DFT results

r²SCAN with semicore states run on a-InGaZnO (In:Ga:Zn = 1:4:1), O atom (bonded to 1 Ga and 2 Zn at 1.81 to 1.98 Å), melt-quench model no. 5, without defects (remark: such values missed their lab check; a learned potential made the glass; the sign means little, as η is near 1) finished: oxygen-17 quadrupolar coupling C_Q = -4.81 MHz
r²SCAN with semicore states run on amorphous In-Zn mixed oxide with a molar In-to-Zn ratio of 2:1, O atom (bonded to 3 In and 1 Zn at 2.01 to 2.35 Å), melt-quench model no. 5, without defects (remark: such values missed their lab check; a learned potential made the glass) finished: oxygen-17 quadrupolar coupling C_Q = 2.51 MHz
HSE06 on r²SCAN geometries run on amorphous In-Ga mixed oxide with a molar In-to-Ga ratio of 1:5, O atom (bonded to 3 Ga; 3.05 Å from the defect) at interstitial H (charge -1; as a hydroxyl; nearest metals Ga at 2.3 Å, Ga at 2.6 Å, In at 2.7 Å, Ga at 2.8 Å and Ga at 3.1 Å) (remark: such values missed their lab check; a learned potential made the glass; metals trap two of the electrons, and in HSE06 such forms are almost never as stable as charge +1) finished: oxygen-17 quadrupolar coupling C_Q = 5.09 MHz
HSE06 on r²SCAN geometries run on InGaZnO₄ (amorphous, quench rate = 3 K/ps), O atom (bonded to 1 In, 1 Ga and 2 Zn; 3.11 Å from the defect) at an O vacancy (charge +2; the missing O was bonded to 1 In, 1 Ga and 1 Zn; nearest metals In at 2.1 Å, Ga at 2.4 Å, Zn at 2.7 Å, Ga at 3.6 Å and Ga at 3.7 Å) (remark: such values missed their lab check; a learned potential made the glass; includes a lasting rearrangement of the glass) finished: oxygen-17 quadrupolar coupling C_Q = -2.73 MHz
LAK on r²SCAN geometries run on a-InGaZnO (In:Ga:Zn = 3:2:1), O atom (bonded to 2 In and 2 Zn; 2.53 Å from the defect) at an O vacancy holding one H (charge -1; as H on metal; the missing O was bonded to 1 In, 1 Ga and 2 Zn; nearest metals Ga at 1.8 Å, Zn at 1.8 Å, In at 2.4 Å, Zn at 2.4 Å and Ga at 2.6 Å) (remark: such values missed their lab check; a learned potential made the glass; it may ionize in a larger cell; metals trap two of the electrons, and in HSE06 such forms are almost never as stable as charge +1) finished: oxygen-17 quadrupolar coupling C_Q = 2.10 MHz
HSE06 on r²SCAN geometries run on am-Ga₂O₃, O atom (bonded to 3 Ga; 1.94 Å from the defect) at interstitial H (charge -1; as a hydroxyl; nearest metals Ga at 2.5 Å, Ga at 2.5 Å, Ga at 2.8 Å, Ga at 2.9 Å and Ga at 3.1 Å) (remark: such values missed their lab check; a learned potential made the glass; metals trap two of the electrons) finished: oxygen-17 quadrupolar coupling C_Q = 4.95 MHz
LAK on r²SCAN geometries run on a-InGaZnO (In:Ga:Zn = 1:1:4), O atom (bonded to 1 In and 3 Zn; 3.91 Å from the defect) at an O vacancy (charge +2; the missing O was bonded to 1 Ga and 3 Zn; nearest metals Ga at 1.8 Å, Zn at 2.0 Å, Zn at 2.3 Å, Zn at 2.5 Å and Ga at 2.9 Å) (remark: such values missed their lab check; a learned potential made the glass) finished: oxygen-17 quadrupolar coupling C_Q = 2.16 MHz
r2SCAN run on amorphous In-Zn mixed oxide with a molar In-to-Zn ratio of 1:2, O atom (bonded to 2 In and 2 Zn; 3.54 Å from the defect) at interstitial H (charge -1; as a hydroxyl; nearest metals Zn at 2.3 Å, Zn at 2.5 Å, In at 2.6 Å, In at 2.6 Å and In at 2.8 Å) (remark: such values missed their lab check; a learned potential made the glass; it may ionize in a larger cell; metals trap two of the electrons, and in HSE06 such forms are almost never as stable as charge +1; includes a lasting rearrangement of the glass) finished: oxygen-17 quadrupolar coupling C_Q = 3.19 MHz, electric-field-gradient (EFG) asymmetry η = 0.51
LAK on r²SCAN geometries run on amorphous Ga-Zn oxide (Ga:Zn = 5:1), O atom (bonded to 3 Ga; 2.49 Å from the defect) at an O vacancy holding two H (charge 0; as two H on metals; the missing O was bonded to 3 Ga; nearest metals Ga at 1.7 Å, Ga at 1.9 Å, Ga at 2.0 Å, Ga at 3.2 Å and Zn at 3.2 Å) (remark: such values missed their lab check; a learned potential made the glass; includes a lasting rearrangement of the glass) finished: oxygen-17 quadrupolar coupling C_Q = 5.20 MHz
r2SCAN run on a-InGaZnO (In:Ga:Zn = 1:3:6), O atom (bonded to 2 Ga and 1 Zn; 3.06 Å from the defect) at interstitial H (charge -1; as H on metal; nearest metals Zn at 1.7 Å, Zn at 1.9 Å, Zn at 2.0 Å, Zn at 3.1 Å and Zn at 3.4 Å) (remark: such values missed their lab check; a learned potential made the glass; usually not the lowest form at this charge; includes a lasting rearrangement of the glass) finished: oxygen-17 quadrupolar coupling C_Q = 4.68 MHz, electric-field-gradient (EFG) asymmetry η = 0.47
r2SCAN run on a-InGaZnO (In:Ga:Zn = 1:1:2), O atom (bonded to 2 Ga and 1 Zn; 3.70 Å from the defect) at an O vacancy with one H 3.1 Å away (charge -1; as H on metal; the missing O was bonded to 1 In, 1 Ga and 2 Zn; the metals nearest to the vacant site are In at 1.7 Å, In at 2.1 Å, Zn at 2.2 Å, Ga at 2.7 Å and Zn at 3.2 Å) (remark: such values missed their lab check; a learned potential made the glass; metals trap two of the electrons, and in HSE06 such forms are almost never as stable as charge +1; includes a lasting rearrangement of the glass) finished: oxygen-17 quadrupolar coupling C_Q = 4.22 MHz, electric-field-gradient (EFG) asymmetry η = 0.51
r²SCAN with semicore states run on am-In₂O₃, O atom (bonded to 3 In at 2.04 to 2.12 Å), melt-quench model no. 7, without defects (remark: such values missed their lab check; a learned potential made the glass) finished: oxygen-17 quadrupolar coupling C_Q = 5.54 MHz
LAK on r²SCAN geometries run on a-InGaZnO (In:Ga:Zn = 10:1:1), O atom (bonded to 2 In and 1 Ga; to 3 In and 1 Ga without the defect; 2.99 Å from the defect) at interstitial H (charge +1; as a hydroxyl; nearest metals In at 2.8 Å, In at 2.9 Å, In at 2.9 Å, In at 3.0 Å and In at 3.0 Å) (remark: such values missed their lab check; a learned potential made the glass; includes a lasting rearrangement of the glass) finished: oxygen-17 quadrupolar coupling C_Q = 2.43 MHz
r2SCAN run on amorphous Ga-Zn mixed oxide with a molar Ga-to-Zn ratio of 1:5, O atom (bonded to 1 Ga and 2 Zn; 3.62 Å from the defect) at an O vacancy holding one H (charge -1; as H on metal; the missing O was bonded to 1 Ga and 3 Zn; nearest metals Ga at 1.6 Å, Zn at 1.8 Å, Zn at 2.1 Å, Zn at 2.7 Å and Ga at 3.2 Å) (remark: such values missed their lab check; a learned potential made the glass; metals trap two of the electrons, and in HSE06 such forms are almost never as stable as charge +1) finished: oxygen-17 quadrupolar coupling C_Q = 3.89 MHz, electric-field-gradient (EFG) asymmetry η = 0.81
r²SCAN with semicore states run on amorphous In-Zn oxide (In:Zn = 5:1), O atom (bonded to 3 In and 1 Zn at 1.99 to 2.22 Å), defect-free, quenched sample 5 (remark: such values missed their lab check; a learned potential made the glass) finished: oxygen-17 quadrupolar coupling C_Q = -1.16 MHz
LAK on r²SCAN geometries run on a-InGaZnO (In:Ga:Zn = 2:1:3), O atom (bonded to 1 In and 3 Zn; 2.72 Å from the defect) at interstitial H (charge -1; as a hydroxyl; nearest metals Zn at 2.3 Å, Zn at 2.4 Å, Ga at 2.7 Å, Zn at 2.9 Å and Ga at 3.0 Å) (remark: such values missed their lab check; a learned potential made the glass; it may ionize in a larger cell; metals trap two of the electrons, and in HSE06 such forms are almost never as stable as charge +1) finished: oxygen-17 quadrupolar coupling C_Q = 4.69 MHz
r²SCAN with semicore states run on a-InGaZnO (In:Ga:Zn = 3:1:1), O atom (bonded to 3 In and 1 Zn at 2.01 to 2.18 Å), melt-quench model no. 6, without defects (remark: such values missed their lab check; a learned potential made the glass) finished: oxygen-17 quadrupolar coupling C_Q = -1.86 MHz
HSE06 on r²SCAN geometries run on amorphous Ga-Zn oxide (Ga:Zn = 2:1), O atom (bonded to 1 Ga and 2 Zn; to 1 Ga and 3 Zn without the defect; 2.84 Å from the defect) at an O vacancy holding one H (charge +1; as H on metal; the missing O was bonded to 2 Ga and 1 Zn; nearest metals Zn at 1.7 Å, Ga at 1.8 Å, Ga at 3.1 Å, Ga at 3.3 Å and Ga at 3.3 Å) (remark: such values missed their lab check; a learned potential made the glass) finished: oxygen-17 quadrupolar coupling C_Q = 4.39 MHz
r2SCAN run on amorphous In-Ga mixed oxide with a molar In-to-Ga ratio of 2:1, O atom (neighbours Ga at 1.93 Å (which has 4 O), In at 2.11 Å (5 O), In at 2.23 Å (5 O), In at 2.31 Å (6 O); 2.26 Å from the defect) at an O vacancy holding one H (charge +1; as H on metal; the missing O was bonded to 4 In; nearest metals In at 2.1 Å, In at 2.1 Å, In at 2.4 Å, In at 2.5 Å and Ga at 3.4 Å) (remark: such values missed their lab check; a learned potential made the glass) finished: oxygen-17 quadrupolar coupling C_Q = 2.73 MHz, electric-field-gradient (EFG) asymmetry η = 0.51
LAK on r²SCAN geometries run on amorphous In-Zn mixed oxide with a molar In-to-Zn ratio of 1:5, O atom (bonded to 4 Zn at 1.93 to 2.05 Å), melt-quench model no. 6, without defects (remark: such values missed their lab check; a learned potential made the glass) finished: oxygen-17 quadrupolar coupling C_Q = 2.35 MHz
HSE06 on r²SCAN geometries run on a-InGaZnO (In:Ga:Zn = 2:1:1), O atom (neighbours Ga at 1.88 Å (which has 3 O), In at 2.10 Å (5 O), In at 2.15 Å (5 O); 3.01 Å from the defect) at an O vacancy with one H 2.3 Å away (charge -1; as H on metal; the missing O was bonded to 1 In and 2 Ga; the metals nearest to the vacant site are Ga at 1.7 Å, In at 1.7 Å, Ga at 2.2 Å, Zn at 3.2 Å and In at 3.2 Å) (remark: such values missed their lab check; a learned potential made the glass; it may ionize in a larger cell; metals trap two of the electrons, and in HSE06 such forms are almost never as stable as charge +1) finished: oxygen-17 quadrupolar coupling C_Q = 4.68 MHz, electric-field-gradient (EFG) asymmetry η = 0.42
HSE06 on r²SCAN geometries run on a-InGaZnO (In:Ga:Zn = 1:3:2), O atom (bonded to 2 Ga and 1 Zn; 3.71 Å from the defect) at an O vacancy with one H 2.2 Å away (charge -1; as H on metal; the missing O was bonded to 3 Ga; the metals nearest to the vacant site are Ga at 1.6 Å, Ga at 1.6 Å, Ga at 2.5 Å, Ga at 3.2 Å and Ga at 3.3 Å) (remark: such values missed their lab check; a learned potential made the glass; metals trap two of the electrons, and in HSE06 such forms are almost never as stable as charge +1) finished: oxygen-17 quadrupolar coupling C_Q = 5.90 MHz
r2SCAN run on a-InGaZnO (In:Ga:Zn = 5:1:3), O atom (bonded to 2 In and 2 Zn; 3.46 Å from the defect) at an O vacancy (charge +2; the missing O was bonded to 2 In and 1 Ga; nearest metals In at 1.4 Å, In at 2.5 Å, Zn at 2.9 Å, Ga at 3.0 Å and Zn at 3.3 Å) (remark: such values missed their lab check; a learned potential made the glass; includes a lasting rearrangement of the glass) finished: oxygen-17 quadrupolar coupling C_Q = -2.69 MHz, electric-field-gradient (EFG) asymmetry η = 0.16
HSE06 on r²SCAN geometries run on amorphous Ga-Zn mixed oxide with a molar Ga-to-Zn ratio of 1:2, O atom (bonded to 2 Ga and 2 Zn; 3.61 Å from the defect) at an O vacancy holding two H (charge +2; as one H on metal and a hydroxyl; the missing O was bonded to 1 Ga and 3 Zn; nearest metals Ga at 1.7 Å, Zn at 2.3 Å, Zn at 2.8 Å, Zn at 3.0 Å and Zn at 3.4 Å) (remark: such values missed their lab check; a learned potential made the glass) finished: oxygen-17 quadrupolar coupling C_Q = 1.52 MHz
LAK on r²SCAN geometries run on a-InGaZnO (In:Ga:Zn = 5:1:6), O atom (bonded to 1 In, 1 Ga and 1 Zn at 1.82 to 2.10 Å), melt-quench model no. 7, without defects (remark: such values missed their lab check; a learned potential made the glass) finished: oxygen-17 quadrupolar coupling C_Q = 3.80 MHz
HSE06 on r²SCAN geometries run on amorphous In-Ga mixed oxide with a molar In-to-Ga ratio of 1:1, O atom (bonded to 1 In and 2 Ga; 3.70 Å from the defect) at an O vacancy with one H 2.6 Å away (charge -1; as H on metal; the missing O was bonded to 2 In and 1 Ga; the metals nearest to the vacant site are Ga at 1.6 Å, In at 1.9 Å, In at 2.0 Å, Ga at 3.6 Å and In at 3.7 Å) (remark: such values missed their lab check; a learned potential made the glass; metals trap two of the electrons, and in HSE06 such forms are almost never as stable as charge +1) finished: oxygen-17 quadrupolar coupling C_Q = 7.07 MHz
r²SCAN with semicore states run on amorphous Ga-Zn mixed oxide with a molar Ga-to-Zn ratio of 1:1, O atom (bonded to 1 Ga and 2 Zn at 1.82 to 1.95 Å) (the higher in coupling of 2 such), melt-quench model no. 6, without defects (remark: such values missed their lab check; a learned potential made the glass) finished: oxygen-17 quadrupolar coupling C_Q = 5.89 MHz
r2SCAN run on amorphous In-Ga mixed oxide with a molar In-to-Ga ratio of 1:2, O atom (bonded to 1 In and 2 Ga; 3.08 Å from the defect) at interstitial H (charge -1; as a hydroxyl; nearest metals Ga at 2.5 Å, Ga at 2.6 Å, In at 2.7 Å, In at 3.2 Å and Ga at 3.2 Å) (remark: such values missed their lab check; a learned potential made the glass; metals trap two of the electrons, and in HSE06 such forms are almost never as stable as charge +1) finished: oxygen-17 quadrupolar coupling C_Q = 5.54 MHz, electric-field-gradient (EFG) asymmetry η = 0.20
r2SCAN run on amorphous In-Ga oxide (In:Ga = 3:1), O atom (bonded to 4 In; 3.46 Å from the defect) at an O vacancy (charge 0; the missing O was bonded to 4 In; nearest metals In at 1.7 Å, In at 2.2 Å, In at 2.4 Å, In at 2.8 Å and In at 3.3 Å) (remark: such values missed their lab check; a learned potential made the glass; it may ionize in a larger cell) finished: oxygen-17 quadrupolar coupling C_Q = 2.21 MHz, electric-field-gradient (EFG) asymmetry η = 0.64